## hydroxylated m-HfO$_{2}$($\bar{1}$11) (2.3 terminal OH nm⁻², 2.3 bridging OH nm⁻²), reaction O-H* + O-SiH3* → (O)2SiH2* + H2 (later ligand exchange; following O-H* + SiH3(NiPr2) → O-SiH3* + HNiPr2; the grafted Si is bonded to two O of the surface), calculated in a cell of 1.31 square nanometers
r2SCAN+rVV10 results
remark: this method missed its lab check on barriers; a higher saddle may lie on the way; the saddle covers only a later part of the step; the saddle covers only part of the step
ΔE‡_rev (adsorbed products → TS): 0.15 eV

## reaction Ni(tmeda)Cl2* + H* → Ni(tmeda)Cl* + HCl* on Al/Ni-terminated NiAl(110) precovered with 11.0 H per nm², 1.64 nm² cell, tmeda: tetramethylethylenediamine
harmonic transition-state theory on optB88-vdW//rev-vdW-DF2 results
remark: the same calculation in rev-vdW-DF2 missed its lab check on clean surfaces' barriers; may be too fast, as any rise to the separated fragments isn't counted
log10 of the site-normalized forward rate constant in s⁻¹ at unit coverages, 200 °C: -0.5
log10 of the site-normalized forward rate constant in s⁻¹ at unit coverages, 300 °C: 1.9
log10 of the site-normalized forward rate constant in s⁻¹ at unit coverages, 400 °C: 3.6

## interphase-boundary diffusion of C along coincidence-matched Ir(111)/Ta-terminated WC-prototype TaN(0001), periodic interface cell with 16:13 surface cells, 13.9° between the lattices, TaN strain 2.7% × 2.7%
PBEsol results
remark: the same calculation in r2SCAN missed its lab check; an idealized interface
C_i migration barrier, [$\bar{1}$01] direction: 2.69 eV
C_i migration barrier, [1$\bar{2}$1] direction: 2.69 eV

## tungsten (W) [Im$\bar{3}$m, no. 229], ordered alloy with La substituting for 1 of 16 W atoms, W$_{15}$La (Pm-3m), neutral cell, [100] uniaxial tension with lateral and shear stresses relaxed
r²SCAN results
length of the most stretched W–W bond at 0% tensile strain: 3.245 Å
length of the most stretched W–W bond at 1% tensile strain: 3.282 Å
length of the most stretched W–W bond at 2.5% tensile strain: 3.337 Å
length of the most stretched W–W bond at 5% tensile strain: 3.432 Å
length of the most stretched W–W bond at 7.5% tensile strain: 3.531 Å
length of the most stretched W–W bond at 10% tensile strain: 3.651 Å

## niobium disilicide (NbSi$_{2}$) [P6$_{2}$22, no. 180], one O atom captured by the Nb monovacancy
r²SCAN results
remark: not checked against measurements
log10 of the vacancy-to-host-atom ratio at which half of the oxygen is trapped at 100 °C: -22.3
log10 of the vacancy-to-host-atom ratio at which half of the oxygen is trapped at 400 °C: -12.7
log10 of the vacancy-to-host-atom ratio at which half of the oxygen is trapped at 800 °C: -8.2

## W at the coincidence interface of Cu(111) with Ru(0001), substituting on the most open Cu site, one solute atom per 0.72 nm², matched at 13:12 surface cells, rotated by 16.1°, Ru strained by -2.7% and -2.7%
r²SCAN results
remark: not checked against measurements; an idealized interface, with no sites tried inside the Ru
energy of the segregated solute minus that of the solute on a substitutional site in bulk Cu: -1.23 eV

## GaF3(01-12) at its fivefold site, reaction Ga* + 3 F* + 3 Hacnac(g) → Ga vacancy + Ga(acnac)3(g) + 3 HF(g) (acnac = 4-iminopent-2-en-2-olate) at a top Ga atom (originally bonded to 5 F), 2.01 nm² cell
rev-vdW-DF2//r2SCAN+rVV10 results
remark: r2SCAN+rVV10 missed its lab check on which materials etch
overall energy of reaction per atom etched: 3.22 eV

## reaction Ni(CH3N(CH3)CH2C(CH3)O)* → Ni* + CH3N(CH3)CH2C(CH3)O* on Ni/Si-terminated NiSi(010) (axes b < a < c)
rev-vdW-DF2 results
remark: the barrier may be too low, as DFT didn't follow the whole path
stretched Ni-N bond length in the TS geometry (bond breaking): 2.76 Å
transition-state imaginary-mode wavenumber with immobile slab atoms, sign dropped: 33 1/cm
transition-state net Bader charge of the adsorbate: -1.64 e
zero-point vibrational energy correction to the forward reaction barrier: -0.02 eV

## initially bare Ir(100), after adsorbing 13.6 Cl per nm², reaction HCl(g) → Cl(surface) + 1/2 H2(g), 1.18 nm² cell
RPBE//r2SCAN+rVV10 results
remark: r2SCAN+rVV10 missed its lab check; a rebuilt layer, which a real surface needn't reach
avg. reaction energy, zero to current coverage: -0.01 eV

## freestanding rutile-type GeO$_{2}$ (P42/mnm) nanosheet with (101) faces and a thickness of 6 cation layers, cell: 2×1, cell area: 46 Å², H$_{2}$O uptake: 6 per face per cell
LDA on r2SCAN+rVV10 geometries results
remark: the same calculation in r2SCAN+rVV10 missed its lab check
specific surface energy (mean of both faces, relative to the crystal and free H2O at 0 K): -1.63 J/m²
energy of adsorption on the initially bare film, per H$_{2}$O (negative when energetically favoured): -1.721 eV

## unmodified palladium (111), ordered monolayer of the amine C6H7N (R-NH2 → RNH2*, R = phenyl)
r2SCAN+rVV10 on rev-vdW-DF2 geometries results
remark: not checked against measurements; r2SCAN+rVV10's magnetism here may be an artefact; a small difference, which magnifies errors; at one density or more, not every molecule is bonded to the surface
differential reaction energy per molecule from 3.81 to 4.36 molecules/nm² (negative = favorable): -0.5 eV

## Al$_{3}$Ni$_{2}$ [P$\bar{3}$m1, no. 164], substitutional Co impurity at the Ni site, chemical potentials bounded by the elemental phases or spontaneous vacancy formation, competing compounds not considered
optB86b-vdW on r2SCAN geometries results
remark: not checked against measurements
dissolution energy of Co from bulk Co (Ni-rich): 0.33 eV
dissolution energy of Co from bulk Co (Al-rich): -1.22 eV